Computed values

| compound | case | method | remark | result |
|---|---|---|---|---|
| amorphous mixed oxide of indium, gallium and zinc in the atomic proportions 5:1:6 | O atom (bonded to 2 In and 2 Zn; 2.74 Å from the defect) at an O vacancy holding one H (charge -1; as H on metal; the missing O was bonded to 3 In; nearest metals In at 1.9 Å, In at 2.2 Å, In at 2.4 Å, In at 2.5 Å and Ga at 3.6 Å) | DFT-r2SCAN | not checked against measurements; a learned potential made the glass; it may ionize in a larger cell; metals trap two of the electrons, and in HSE06 such forms are almost never as stable as charge +1; includes a lasting rearrangement of the glass; without the cell's charged background, about 0.2 eV higher per unit of positive charge; with the core hole its sign may differ | O 1s XPS binding energy shift (initial-state approximation) referenced to the mean of all O sites in the defect-free film -0.13 eV; initial-state ΔBE(O 1s) vs. the same atom without the defect 0.08 eV |
| low-density a-InGaZnO₄ (ρ = 4.75 g/cm³) | O atom (bonded to 2 In and 1 Ga; 3.34 Å from the defect) at interstitial H (charge -1; as a hydroxyl; nearest metals Ga at 2.4 Å, Zn at 2.6 Å, In at 2.6 Å, Ga at 3.0 Å and Ga at 3.1 Å) | DFT-r2SCAN | not checked against measurements; a learned potential made the glass; metals trap two of the electrons, and in HSE06 such forms are almost never as stable as charge +1; includes a lasting rearrangement of the glass; without the cell's charged background, about 0.2 eV higher per unit of positive charge; with the core hole its sign may differ | O 1s XPS binding energy shift (initial-state approximation) referenced to the mean of all O sites in the defect-free film -0.32 eV; initial-state ΔBE(O 1s) vs. the same atom without the defect 0.00 eV |
| amorphous mixed oxide of indium, gallium and zinc in the atomic proportions 1:2:1 | O atom (bonded to 2 Ga and 1 Zn; 2.52 Å from the defect) at interstitial H (charge -1; as H on metal; nearest metals Ga at 1.6 Å, Zn at 2.1 Å, Ga at 2.7 Å, Ga at 3.1 Å and Ga at 3.2 Å) | DFT-r2SCAN | not checked against measurements; a learned potential made the glass; usually not the lowest form at this charge; includes a lasting rearrangement of the glass; without the cell's charged background, about 0.2 eV higher per unit of positive charge; with the core hole its sign may differ | O 1s XPS binding energy shift (initial-state approximation) referenced to the mean of all O sites in the defect-free film -0.48 eV; initial-state ΔBE(O 1s) vs. the same atom without the defect -0.37 eV |
| a-InGaO (In:Ga = 1:1) | O atom (bonded to 2 In and 1 Ga; 3.24 Å from the defect) at interstitial H (charge +1; as a hydroxyl; nearest metals In at 2.7 Å, In at 2.7 Å, In at 2.9 Å, Ga at 2.9 Å and In at 3.0 Å) | DFT-r2SCAN | not checked against measurements; a learned potential made the glass; without the cell's charged background, about 0.2 eV higher per unit of positive charge; with the core hole its sign may differ | O 1s XPS binding energy shift (initial-state approximation) referenced to the mean of all O sites in the defect-free film -0.10 eV; initial-state ΔBE(O 1s) vs. the same atom without the defect 0.01 eV |
| amorphous In-Ga-Zn oxide (In:Ga:Zn = 1:1:2) | O atom (bonded to 1 In, 1 Ga and 1 Zn; 2.97 Å from the defect) at interstitial H (charge -1; as a hydroxyl; nearest metals Zn at 2.5 Å, Zn at 2.5 Å, Zn at 2.6 Å, Ga at 2.7 Å and In at 2.8 Å) | DFT-r2SCAN | not checked against measurements; a learned potential made the glass; metals trap two of the electrons, and in HSE06 such forms are almost never as stable as charge +1; includes a lasting rearrangement of the glass; without the cell's charged background, about 0.2 eV higher per unit of positive charge; with the core hole its sign may differ | O 1s XPS binding energy shift (initial-state approximation) referenced to the mean of all O sites in the defect-free film -0.16 eV; initial-state ΔBE(O 1s) vs. the same atom without the defect -0.20 eV |
| non-crystalline Ga₂O₃ | O atom (bonded to 3 Ga; 3.53 Å from the defect) at an O vacancy (charge 0; the missing O was bonded to 3 Ga; nearest metals Ga at 1.5 Å, Ga at 1.6 Å, Ga at 2.5 Å, Ga at 3.3 Å and Ga at 3.3 Å) | DFT-r2SCAN | not checked against measurements; a learned potential made the glass; with the core hole its sign may differ | O 1s XPS binding energy shift (initial-state approximation) referenced to the mean of all O sites in the defect-free film -0.33 eV; initial-state ΔBE(O 1s) vs. the same atom without the defect -0.01 eV |
| a-InZnO (In:Zn = 1:5) | O atom (bonded to 1 In and 3 Zn; 3.82 Å from the defect) at interstitial H (charge -1; as H on metal; nearest metals Zn at 1.7 Å, Zn at 1.9 Å, In at 2.5 Å, Zn at 2.6 Å and Zn at 2.7 Å) | DFT-r2SCAN | not checked against measurements; a learned potential made the glass; usually not the lowest form at this charge; without the cell's charged background, about 0.2 eV higher per unit of positive charge; with the core hole its sign may differ | O 1s XPS binding energy shift (initial-state approximation) referenced to the mean of all O sites in the defect-free film 0.22 eV; initial-state ΔBE(O 1s) vs. the same atom without the defect -0.02 eV |
| amorphous mixed oxide of indium, gallium and zinc in the atomic proportions 2:1:1 | O atom (bonded to 1 In and 3 Ga; 2.77 Å from the defect) at an O vacancy holding one H (charge +1; as H on metal; the missing O was bonded to 2 Ga and 1 Zn; nearest metals Ga at 1.9 Å, Zn at 1.9 Å, Ga at 2.4 Å, Ga at 2.4 Å and Ga at 3.4 Å) | DFT-r2SCAN | not checked against measurements; a learned potential made the glass; without the cell's charged background, about 0.2 eV higher per unit of positive charge; with the core hole its sign may differ | O 1s XPS binding energy shift (initial-state approximation) referenced to the mean of all O sites in the defect-free film 0.16 eV; initial-state ΔBE(O 1s) vs. the same atom without the defect 0.13 eV |
| amorphous In-Ga-Zn oxide (In:Ga:Zn = 5:1:3) | O atom (bonded to 4 In; 3.89 Å from the defect) at an O vacancy (charge 0; the missing O was bonded to 3 In and 1 Zn; nearest metals In at 1.7 Å, In at 1.9 Å, Zn at 2.2 Å, In at 2.7 Å and In at 3.5 Å) | DFT-r2SCAN | not checked against measurements; a learned potential made the glass; with the core hole its sign may differ | O 1s XPS binding energy shift (initial-state approximation) referenced to the mean of all O sites in the defect-free film 0.52 eV; initial-state ΔBE(O 1s) vs. the same atom without the defect 0.00 eV |
| amorphous In-Ga-Zn oxide (In:Ga:Zn = 1:3:2) | O atom (bonded to 1 In and 2 Ga; 2.25 Å from the defect) at an O vacancy (charge +2; the missing O was bonded to 1 In and 2 Ga; nearest metals Ga at 2.2 Å, In at 2.6 Å, Ga at 3.0 Å, Zn at 3.4 Å and In at 3.5 Å) | DFT-r2SCAN | not checked against measurements; a learned potential made the glass; includes a lasting rearrangement of the glass; without the cell's charged background, about 0.2 eV higher per unit of positive charge; with the core hole its sign may differ | O 1s XPS binding energy shift (initial-state approximation) referenced to the mean of all O sites in the defect-free film 0.03 eV; initial-state ΔBE(O 1s) vs. the same atom without the defect 0.13 eV |
| amorphous mixed oxide of indium, gallium and zinc in the atomic proportions 10:1:1 | O atom (bonded to 3 In and 1 Zn; 2.99 Å from the defect) at an O vacancy holding one H (charge -1; as H on metal; the missing O was bonded to 3 In; nearest metals Ga at 1.6 Å, In at 2.1 Å, In at 2.1 Å, In at 2.2 Å and In at 3.9 Å) | DFT-r2SCAN | not checked against measurements; a learned potential made the glass; it may ionize in a larger cell; metals trap two of the electrons, and in HSE06 such forms are almost never as stable as charge +1; without the cell's charged background, about 0.2 eV higher per unit of positive charge; with the core hole its sign may differ | O 1s XPS binding energy shift (initial-state approximation) referenced to the mean of all O sites in the defect-free film 0.11 eV; initial-state ΔBE(O 1s) vs. the same atom without the defect 0.11 eV |
| a-InZnO (In:Zn = 5:1) | O atom (neighbours In at 2.12 Å (which has 6 O), In at 2.15 Å (5 O), In at 2.16 Å (6 O), In at 2.22 Å (6 O)), defect-free, quenched sample 1 | DFT-r2SCAN | not checked against measurements; a learned potential made the glass | O 1s XPS binding energy shift (initial-state approximation) referenced to the mean of all O sites in the defect-free film 0.21 eV |